First-principles data

rigid-ion Morse (force field) predicts that magnesium zinc oxide (MgZn₂O₃) (space group I-4m2, no. 119) (-1.2% (001) biaxial strain) has an average volume per atom of 11.7 Å^3/atom.